Computed values

| formula | symmetry | system | theory | binding energy Eb of one inserted H atom [eV] | volume occupied by a single inserted H atom [Å³] | total magnetic moment of the cell with one extra H atom relative to the pristine cell [μ_B] |
|---|---|---|---|---|---|---|
| orthorhombic FeCo₂BeSi₂ | Cmmm | H at an interstitial site | r²SCAN | -0.54 | 2.3 | 0.82 |